Computed values

compound & symmetry & system & theory & calculated band-gap energy [eV] \\
\hline
Zn3HgW2O8 & P1 & +2.4% uniaxial strain along [001] & r2SCAN+SOC & 1.5 \\
CaAgI$_5$Br & P1, #1 & lattice parameters set to SrAgI$_5$Br values & HSE12s & 0.0 \\